{"formula": "adsorbate-free CoSi₂(111) cut to expose an intact Si-Co-Si sandwich layer", "case": "surface Si atom (bonded to 4 Co and 3 Si, and to Mo of the adsorbate; 1.5 Å below the adsorbate-free surface's top heavy atom) beside reacted MoOCl4 (split into Cl2MoO (on Co and Si), Cl (on Si) and Cl (on Co and Si)), 0.91 nm⁻² coverage", "xc": "r2SCAN+rVV10", "remark": "other products may be lower", "shortest bond length Si-Co [Å]": 2.20, "longest bond length Si-Co [Å]": 2.36, "shortest bond length Si-Si [Å]": 2.56, "longest bond length Si-Si [Å]": 2.61, "bond length Si-Mo (to the adsorbate) [Å]": 2.56}